DFT results

## N-on-O substitutional defect near the amorphous Al₂O₃/amorphous InGaZnO₄ heterointerface, depth in a-InGaZnO₄ = 6.6 Å, relative to interface 2
HSE results
remark: one site in one model; a metastable level; the glass itself may hold the carrier; includes a wider rearrangement of the stack; its depth differs with its charge; this method missed its lab check
transition level above valence band of amorphous InGaZnO4 (+1/0): 1.86 eV

## an O vacancy with added 2 H near the interface of amorphous SiO2 on amorphous InGaZnO4, 5.6 Å into the amorphous SiO2 from interface 2
r²SCAN results
remark: one site in one model; one charge is only metastable; the passivant doesn't stay bonded at the defect; includes a wider rearrangement of the stack; an unsure charge correction; its depth differs with its charge; the same calculation in HSE06 missed its lab check
transition level above valence band of amorphous InGaZnO4 (+4/+2): 2.65 eV
transition level above valence band of amorphous InGaZnO4 (+4/0): 1.71 eV